Computed values

According to PBEsol, ordered ZrGeTe0.5Se0.5 (P4mm, #99) has a Γ-point frequency of the computational cell's topmost phonon branch of 244.4 cm⁻¹.